Computed values

With r2SCAN+rVV10, for the best-conducting or the mean polarisation, we obtain for NaB2N2 (Pmc21, no. 26) a photon energy at which the imaginary part of the interband dielectric function reaches 1 (highest-conductivity polarization or polarization average) of 5.25 eV and an energy of the lowest-lying plasmon mode for the most conducting or the mean polarization of 2.44 eV.